Computed values

Q: What does DFT (LDA) give for CdNi₃ (I4/mmm, #139) (in the Ni₃Zn lattice)?
A: The calculated Eg is 0.00 eV.

Q: What does MN12-SX give for Ge₆SSe₄Te (Cm, #8)?
A: The calculated Eg is 1.14 eV.

Task: estimate the hybrid DFT (HSE06) result for L21 SnRu₂Zr (remark: doubtful).
Answer: calculated Eg 0.51 eV

Q: What does hybrid DFT (HSE06) give for InYBi₂O₆ (Pc, #7) (biaxially strained by +1.2% in the (001) plane)?
A: The calculated Eg is 4.19 eV.